Task: estimate the GLLB-SC result for InGa7Se5S3 in P3m1, trigonal.
Answer: hole effective mass mh* harmonically averaged over directions 0.511 mₑ

Q: What does LDA give for Nb3GeO6 in P6322, hexagonal (-0.8% biaxial strain in the (0001) plane)?
A: The theoretical bandgap is 0.00 eV.

Q: What does PBEsol give for Fe3B in I-42m, tetragonal (-2.4% biaxial strain in the (100) plane)?
A: The atomic volume is 9.0 Å³/atom.

Q: What does HISS give for CdPt5Pd2 in I4/mmm, tetragonal (+3.6% shear strain between [001] and [100])?
A: The theoretical bandgap is 0.00 eV.